formula  space group  case  functional  remark  result
monoclinic GdNbO4  -  substitutional gold impurity at the niobium site (AuNb), substituted fraction x = 1/4  TASK  -  total spin moment ms of the cell 28 Bohr magnetons; maximum spin magnetic moment on a single atom 6.748 Bohr magnetons
Ba2LaRuO6  R-3, #148  substitutional lutetium impurity at the barium site (LuBa), substituted fraction x = 1/6  r²SCAN  not the ground state; doubtful  total spin moment ms of the cell 8 Bohr magnetons
Pb4SeTe3  Pmmm, #47  neutral missing lead atom (VPb) (site 3 of 3), 32-atom host supercell  RS-DDH  doubtful  total spin moment ms of the cell 2 Bohr magnetons
CdZnGeO4  Cm, #8  neutral missing cadmium atom (VCd) (5-fold site), 28-atom host supercell  DD-PBE0  -  total spin moment ms of the cell 2 Bohr magnetons; maximum spin magnetic moment on a single atom 0.553 Bohr magnetons
RhTeBr  P3m1, #156  substitutional palladium impurity at the rhodium site (PdRh), substituted fraction x = 1/9  GGA-PBEsol  doubtful  total spin moment ms of the cell 0.000 Bohr magnetons; maximum spin magnetic moment on a single atom 0.000 Bohr magnetons
bixbyite In2O3  -  substitutional gadolinium impurity at the indium site (GdIn) (site 2 of 2), substituted fraction x = 1/16  PBEsol+SOC  -  total spin moment ms of the cell 6.954 Bohr magnetons; maximum spin magnetic moment on a single atom 6.731 Bohr magnetons; largest orbital moment magnitude on any atom 0.017 Bohr magnetons
NbPO5  P4/nmm, #129  substitutional tin impurity at the niobium site (SnNb), substituted fraction x = 1/4  LDA  -  total spin moment ms of the cell 0.976 Bohr magnetons; maximum spin magnetic moment on a single atom 0.370 Bohr magnetons
In7As3Sb4  Cm, #8  neutral missing indium atom (VIn) (site 6 of 7), 42-atom host supercell  SCAN+rVV10  doubtful  total spin moment ms of the cell 0.333 Bohr magnetons; maximum spin magnetic moment on a single atom 0.041 Bohr magnetons
Ga4Al3P7  I-4m2  Si substituting for P (site 3 of 4), 14.3% Si  GGA-PBEsol  doubtful  total spin moment ms of the cell 0.144 Bohr magnetons; maximum spin magnetic moment on a single atom 0.053 Bohr magnetons
ScHf2NbO8  I-4  neutral O vacancy (3-fold site), 24-atom cell  r²SCAN+D3(BJ)-ATM  -  total spin moment ms of the cell 0.000 Bohr magnetons; maximum spin magnetic moment on a single atom 0.528 Bohr magnetons
AlN  F-43m, #216  substitutional hafnium impurity at the aluminum site (HfAl), 3.7% Hf-doped  r²SCAN  doubtful  total spin moment ms of the cell 0.333 Bohr magnetons; maximum spin magnetic moment on a single atom 0.020 Bohr magnetons
NiBi2PtO6  R3, #146  neutral missing oxygen atom (VO) (2-fold site), 30-atom host supercell  GGA-PBEsol  -  total spin moment ms of the cell 6 Bohr magnetons; maximum spin magnetic moment on a single atom 1.428 Bohr magnetons
Ba2AuO2Cl  R-3m, #166  neutral missing barium atom (VBa), 42-atom host supercell  r²SCAN+D3(BJ)  -  total spin moment ms of the cell 2 Bohr magnetons; maximum spin magnetic moment on a single atom 0.254 Bohr magnetons
RuPd7  Fm-3m, #225  substitutional molybdenum impurity at the ruthenium site (MoRu), substituted fraction x = 1/4  LDA  doubtful: a missing or small moment may come from starting with too little spin, or none  total spin moment ms of the cell 0.008 Bohr magnetons; maximum spin magnetic moment on a single atom 0.001 Bohr magnetons
Ba4O3  P-43m, #215  substitutional phosphorus impurity at the oxygen site (PO), substituted fraction x = 1/12  GGA-PBEsol  doubtful  total spin moment ms of the cell 0.185 Bohr magnetons; maximum spin magnetic moment on a single atom 0.002 Bohr magnetons
ilmenite-type ZnSnO3  -  substitutional magnesium impurity at the tin site (MgSn), substituted fraction x = 1/8  r²SCAN  -  total spin moment ms of the cell 2 Bohr magnetons; maximum spin magnetic moment on a single atom 0.205 Bohr magnetons